Within dielectric-dependent PBE0, an a-CaZrO3/GaN stack (remark: a learned potential made the glass) is found to have a calculated insulator gap of 5.851 eV. Within r2SCAN+rVV10 with HSE06 band edges, Fe3O4(110) on an InP(110) substrate (remark: this method failed a lab check: a barrier's change between two metals on one substrate) is found to have an electron barrier of 0.79 eV and a hole barrier of 0.59 eV. Within r2SCAN+rVV10, Pt(001) bonded to Li-terminated LiAlO2(101) (remark: this method failed a lab check: a work of adhesion's change between two substrates) is found to have a work of separation of 0.93 J/m², a work of adhesion (at most twice the metal's surface energy) of 0.93 J/m² and a contact angle of 129 degrees. Imma MgB7(001) on C2/m BaBiO3(001) was studied in r2SCAN+rVV10 with HSE06 band edges, where its valence offset (film less substrate) equals 0.11 eV and its conduction offset (film less substrate) equals 1.68 eV. Within r2SCAN+rVV10, RhTe(10-11) deposited on Mg2V2O7(001) (remark: this method failed a lab check: work of separation) is found to have a work of separation of 0.45 J/m². Within r2SCAN+rVV10 with HSE06 band edges, R-3m SrSn2As2(0001) on R-3m BaGeF6(11-20) (remark: this method failed a lab check: a barrier's change between two metals on one substrate) is found to have an electron barrier of 1.55 eV and a hole barrier of 7.01 eV. the GeO2/Ge(001) heterojunction with C replacing an interfacial Ge atom (1.55×10¹⁴ per cm²) was studied in r2SCAN (remark: energies inside the oxide are probably several eV too high; an idealized interface; this method failed its lab check), where its energy relative to the main interface site (in place of Ge, in the interior of Ge) equals 0.79 eV, its energy relative to the main interface site (in place of Ge, in the sixth atomic layer of Ge) equals 0.73 eV, its energy relative to the main interface site (in place of Ge, in the third atomic layer of Ge) equals 0.66 eV, its energy relative to the main interface site (in place of Ge, in the second atomic layer of Ge) equals 0.00 eV, its energy relative to the main interface site (in place of Ge, in the first atomic layer of Ge) equals 0.80 eV and its energy relative to the main interface site (in place of Ge, in the interior of GeO2) equals 0.82 eV. Rh(111) bonded to ZnF2(100) was studied in r2SCAN+rVV10 with HSE06 band edges, where its electron barrier equals 2.14 eV. Within r2SCAN with hybrid band edges, an a-Ti0.6Sc0.4O1.8/InAs stack (remark: a learned potential made the glass; this method failed its lab check) is found to have an electron barrier of 2.243 eV and a hole barrier of 2.469 eV. Pt(111) bonded to YAlO3(100) was studied in r2SCAN+rVV10, where its spacing equals 2.04 Å. Cu(111) bonded to NbSi2(0001) was studied in r2SCAN+rVV10, where its work of separation equals 3.51 J/m², its work of adhesion (at most twice the metal's surface energy) equals 3.51 J/m², its contact angle equals 26 degrees and its spacing equals 2.08 Å. Within r2SCAN+rVV10, YOF(0001) deposited on YPO4(110) is found to have a work of separation of 0.90 J/m², a shortest distance across of 2.13 Å and an interface dipole of -0.79 eV.